DFT results

r2SCAN meta-GGA gives a B2 osmium monosilicide(210) slab a surface formation energy of 2.24 J/m^2.
r²SCAN+rVV10 predicts that the (001) surface of YZrBi (I4/mmm) has a surface formation energy of 0.96 J/m^2.
r2SCAN meta-GGA predicts that the (101) surface of Ag2Ga2SeS3 (C2) has a surface formation energy of 0.46 J/m^2.
r2SCAN meta-GGA gives a Hf₂Mn₃Ir(011̄2) slab (R3̄m, No. 166) a surface formation energy of 2.37 J/m^2.